Calculated properties

single SnTe sheet adopting the SnS crystal structure, at -2% strain along the armchair axis with the other axis held, in a form with no polar shift, on the polar form's lattice by r2SCAN (remark: not checked against measurements) → energy measured from that of the polar phase 15.02 meV per 4-atom cell
an SnS-type monolayer of SnSe, at -4% biaxial strain, in a form with no polar shift, on the polar form's lattice by LDA (remark: not checked against measurements; it has no polar well) → energy measured from that of the polar phase 0.00 meV per 4-atom cell
single layer of SnS-type SnS, in a form with no polar shift, on the polar form's lattice by HSE06 on r2SCAN+rVV10 geometries (remark: not checked against measurements) → energy measured from that of the polar phase 116.41 meV per 4-atom cell
an SnS-type monolayer of GeSe, at -2% strain along the zigzag axis with the other axis held, in a form with no polar shift, on the polar form's lattice by r2SCAN (remark: not checked against measurements; the gap closes away from the polar form, so it's sensitive to the k-mesh) → energy measured from that of the polar phase 747.76 meV per 4-atom cell
single GeS sheet adopting the SnS crystal structure, at +4% biaxial strain, in a form with the cell's two metals shifted opposite ways, on the polar form's lattice by PBEsol (remark: not checked against measurements) → energy measured from that of the polar phase 120.07 meV per 4-atom cell